First-principles data

Crystal, Case, Method, Remark, "O 1s binding energy shift in the initial-state approximation, relative to the O mean in the pristine film [eV]", "O 1s binding energy shift in the initial-state approximation, relative to the same atom without the defect [eV]"
In-Zn-O in the amorphous phase (In:Zn at. ratio 1:2), "O atom (bonded to 2 In and 2 Zn; 3.83 Å from the defect) at interstitial H (charge -1; as a hydroxyl; nearest metals Zn at 2.7 Å, In at 2.7 Å, Zn at 2.8 Å, Zn at 3.1 Å and Zn at 3.1 Å)", r2SCAN meta-GGA, "not checked against measurements; a learned potential made the glass; it may ionize in a larger cell; metals trap two of the electrons, and in HSE06 such forms are almost never as stable as charge +1; includes a lasting rearrangement of the glass; without the cell's charged background, about 0.2 eV higher per unit of positive charge; with the core hole its sign may differ", -0.40, -0.45